| Formula | Functional | Shortest Sc–Al bond length between adsorbate and surface [Å] | Shortest Sc(adsorbate)–Sc(surface) bond length [Å] | Shortest Cl–Sc bond length between adsorbate and surface [Å] | Length of the longest Sc-C bond within the adsorbed species [Å] | Intra-adsorbate C–C bond length [Å] | Internal Sc-Cl bond length of the adsorbate [Å] |
|---|---|---|---|---|---|---|---|
| ScCpCl adsorbed on Al/Sc-terminated Al3Sc(111) | rev-vdW-DF2 | 2.83 | 3.62 | 2.55 | 2.48 | 1.42 | 2.50 |